## YSI [#59], two-dimensional crystal, 1-layer-thick film
HISS results
ionization energy: 7.7 eV

## NbCoB₂(010) surface [#62], 4.7 Å slab
r²SCAN+rVV10 results
electronic DOS in a window of about ±0.2 eV centered on the Fermi energy: 0.746 states/eV per atom

## Sr₂PbGe₂ [#65]
r²SCAN+rVV10 results
electronic DOS in a window of about ±0.4 eV centered on the Fermi energy: 0.350 states/eV per atom

## Zr₂TaSeS₄Te [#8]
HSE06+D3(BJ) results
theoretical energy gap: 0.0 eV

## Ba3Ta2TiO9 [P-3m1]
TASK results
electronic DOS in a window of about ±0.4 eV centered on the Fermi energy: 0.247 states/eV per atom

## CsSiTe3 [Cc], neutral Si vacancy (site 1 of 2), 40-atom cell, from the pure elements
PET-OMat-S (machine-learned potential) results
ΔE_f: 1.1 eV

## CsCu₄Se₃ [#123], neutral selenium vacancy defect (VSe) (4-fold site), supercell size: 32 atoms
HSEsol results
electronic DOS in a window of about ±0.4 eV centered on the Fermi energy: 0.237 states/eV per atom

## Sc4Au3Sn [R-3m], (10-10) surface, 5.6 Å film
r2SCAN results
E_surf: 1.2 J/m2

## Nb₂WSi₆ [#21]
HSEsol results
Debye temperature from elastic constants: 673.4 K

## Ta₃Al₂(101) surface [#127], 10.8 Å slab
r2SCAN results
mean distance to the closest neighbouring atom: 2.610 Å
separation of the film's two opposite outermost atomic planes: 9.839 Å
shortest interatomic distance d_min: 2.474 Å

## KC [#142], silicon atom occupying a carbon lattice site (SiC), 1-in-16 replacement
HSE06 results
lattice parameter along the a axis: 7.725 Å
unit-cell parameter c: 14.74 Å
mean nearest-neighbor distance d_NN of the dopant site: 1.679 Å
relative variation of the volume per atom: 3.891 %

## BaAuSn(112̄0) surface [#187], 4.9 Å slab
PBEsol results
remark: doubtful
electronic DOS in a window of about ±0.2 eV centered on the Fermi energy: 0.486 states/eV per atom

## Zr₂N₂Se(101̄1) surface [#194], 12.2 Å slab
LDA results
CBM depth below vacuum: 4.9 eV

## SrCa₂Zn₉ [#166]
HSE06 results
theoretical energy gap: 0.0 eV

## Nb₂V₄MoMn [#65]
SevenNet-0 (machine-learned potential) results
aggregate shear-wave velocity V_S: 1.837 km s⁻¹
Debye temperature from elastic constants: 255.1 K

## Zr₆AuAg(100) surface [#139], 9.0 Å slab
PET-OMat-S (machine-learned potential) results
E_surf: 1.5 J/m2